Calculations on tetragonal HfSi4C3Ge2 [I-4m2] (-1% [001] uniaxial strain) with LDA yield a density of states within about 0.2 eV of the Fermi level of 0.286 states/eV per atom. With PBEsol, we obtain for hexagonal WSiC2 [P6_3mc] ((0001) biaxial strain, ε = -1%) a density of states within about 0.2 eV of the Fermi level of 0.392 states/eV per atom and a mean in-plane stress, positive in tension of -5.164 GPa. Calculations on B2 MgAu with r2SCAN yield a density of states within about 0.2 eV of the Fermi level of 0.258 states/eV per atom and a mean Fermi velocity of 13.66 10⁵ m/s. Calculations on trigonal Si3CGe2 [P3m1] with revPBE yield a density of states within about 0.2 eV of the Fermi level of 0.122 states/eV per atom. Calculations on tetragonal TiCo2Ni [P4/mmm] ((100) biaxial strain, ε = -1.6%) with LDA yield a density of states within about 0.2 eV of the Fermi level of 1.192 states/eV per atom, a mean Fermi velocity of 2.167 10⁵ m/s, a spin polarisation near the Fermi level of -12.99 % and a largest spin moment on one atom of 0.571 μB. With PBE, we obtain for tetragonal Fe2Co3Ni3 [P-4m2] ((001) biaxial strain, ε = -3%) a density of states within about 0.2 eV of the Fermi level of 0.856 states/eV per atom, a spin polarisation near the Fermi level of -59.14 %, a largest spin moment on one atom of 2.727 μB, an energy relative to the unstrained cell of 17.50 meV/atom and a mean in-plane stress, positive in tension of -8.609 GPa. Calculations on A15 Ti3Hg [Pm-3n] with LAK yield a density of states within about 0.2 eV of the Fermi level of 0.688 states/eV per atom. With MS2, we obtain for rock-salt TaC [Fm-3m] (+2% uniaxial strain along [111]) a density of states within about 0.2 eV of the Fermi level of 0.311 states/eV per atom, a mean Fermi velocity of 9.657 10⁵ m/s, an energy relative to the unstrained cell of 5.977 meV/atom and a uniaxial stress, positive in tension of 8.708 GPa. With PBEsol, we obtain for orthorhombic Ti2ZrMoSi4 [Pmm2] a density of states within about 0.2 eV of the Fermi level of 0.651 states/eV per atom. With PBEsol, we obtain for a sheet of SrZrTe6 (+1.5% biaxial strain in its plane) a density of states within about 0.2 eV of the Fermi level of 0.418 states/eV per atom, an energy relative to the unstrained cell of 6.322 meV/atom and a mean in-plane stress, positive in tension of 2.732 N/m. Calculations on hexagonal IrCuGa6 [P-6m2] with LDA yield a density of states within about 0.2 eV of the Fermi level of 0.386 states/eV per atom. With r2SCAN, we obtain for orthorhombic Ni6Al2BiSb [Pmm2] a density of states within about 0.2 eV of the Fermi level of 0.513 states/eV per atom. With PBE, we obtain for hexagonal Nb2W3C2N3 [P-6m2] ((0001) biaxial strain, ε∥ = +2%, ε⊥ = 0) a density of states within about 0.2 eV of the Fermi level of 0.273 states/eV per atom, an energy relative to the unstrained cell of 21.02 meV/atom and a mean in-plane stress, positive in tension of 15.12 GPa. With PBEsol, we obtain for a two-dimensional crystal of WReSSe3 a density of states within about 0.2 eV of the Fermi level of 0.402 states/eV per atom. Calculations on ZrWAlC [P-6m2] (at 8 GPa) with r2SCAN yield a density of states within about 0.2 eV of the Fermi level of 0.546 states/eV per atom. Calculations on hexagonal WReS4 [P-6m2] (under an applied pressure of 2 GPa) with LDA yield a density of states within about 0.2 eV of the Fermi level of 0.562 states/eV per atom. Calculations on hexagonal Li2ZrMoO4 [P-6m2] ((0001) biaxial strain, ε = -1.5%) with rVV10 yield a density of states within about 0.2 eV of the Fermi level of 0.600 states/eV per atom. With PBEsol, we obtain for ZrRh [Pm-3m] a density of states within about 0.2 eV of the Fermi level of 0.930 states/eV per atom and a mean Fermi velocity of 5.607 10⁵ m/s. With r2SCAN, we obtain for beta1-NiZn [P4/mmm] a density of states within about 0.2 eV of the Fermi level of 0.287 states/eV per atom and a mean Fermi velocity of 7.993 10⁵ m/s. Calculations on trigonal MgCd2CoO4 [P3m1] with PBE (remark: not the ground state; doubtful) yield a density of states within about 0.2 eV of the Fermi level of 0.161 states/eV per atom and a spin polarisation near the Fermi level of -82.50 %. With PBEsol, we obtain for orthorhombic La2Al3In [Pmm2] ((001) biaxial strain, ε = +2%) a density of states within about 0.2 eV of the Fermi level of 0.559 states/eV per atom, an energy relative to the unstrained cell of 8.001 meV/atom and a mean in-plane stress, positive in tension of 2.560 GPa. Calculations on CuInO2 [P4mm] with optB88-vdW yield a density of states within about 0.2 eV of the Fermi level of 0.296 states/eV per atom and a mean Fermi velocity of 5.602 10⁵ m/s. Calculations on rhombohedral cobalt aluminide [R-3m] with WC yield a density of states within about 0.2 eV of the Fermi level of 0.930 states/eV per atom, a mean Fermi velocity of 3.306 10⁵ m/s, a spin polarisation near the Fermi level of -33.92 %, a largest spin moment on one atom of 0.670 μB and an energy relative to the CsCl type structure of 378.6 meV/atom. Calculations on orthorhombic LiSn3O4 [Cmmm] (under an applied pressure of 20 GPa) with AM05 yield a density of states within about 0.2 eV of the Fermi level of 0.256 states/eV per atom.